According to PET-MAD-S 1.6 (machine-learned potential), Cd₄ZnSeTe₄ (Cm, No. 8) has a ΔE_f of -0.62 eV per atom.
According to r2SCAN, Y₄Ag₄SeS₃Te₄ (Cm, No. 8) has a ΔE_f of -1.34 eV per atom.
Experiment gives TiSi2 (orthorhombic, Fddd) a formation enthalpy of -42.9 kcal/mol. According to r2SCAN, C40 TiSi₂ has a ΔE_f of -0.51 eV per atom.
According to PBEsol, Ag2In3 (C2/m) has a ΔE_f of 0.00 eV per atom.
According to vdW-DF-cx, Pb₆S₂TeSe₃ (Cm, No. 8) (remark: doubtful: it includes the strain energy of another functional's geometry) has a ΔE_f of -0.56 eV per atom.
According to r2SCAN, InGa₂AsSb₂ (Imm2, No. 44) has a ΔE_f of -0.29 eV per atom.
According to PBEsol+D3(BJ), Zn₂Cd₂SSe₂Te (Amm2, No. 38) (remark: doubtful: it includes the strain energy of another functional's geometry) has a ΔE_f of -0.48 eV per atom.
At the PET-MAD-S 1.6 (machine-learned potential) level, PbN₃Br (Pnma, No. 62) shows a ΔE_f of -0.11 eV per atom.
At the HSE06 level, Sr₂Pt₂Al₃ (C2/m, No. 12) (remark: doubtful: it includes the strain energy of another functional's geometry) shows a ΔE_f of -0.91 eV per atom.
At the r2SCAN+SOC level, Y₃AuZn₂ (P3̄m1, No. 164) (remark: doubtful: it includes the strain energy of another functional's geometry) shows a ΔE_f of -0.60 eV per atom.
At the SevenNet-0 (machine-learned potential) level, GeGaF₅ (C2/c, No. 15) (remark: doubtful: it relaxed to a cell whose proportions differ from the given one's by over 8%) shows a ΔE_f of -2.33 eV per atom.
At the r2SCAN level, Sn2Se3 (Pnma) shows a ΔE_f of -0.43 eV per atom.